Calculated properties

Within r2SCAN, Al2ZnZr (P4/mmm) is found to have a density of 5.23 g/cm³, an energy above competing phases of -15 meV/atom, a cohesive energy of 4.10 eV/atom and a states at Fermi level of 0.23 per eV per atom.

In2P2Pb (P63/mmc) was studied in r2SCAN, where its volume equals 26.0 Å³/atom.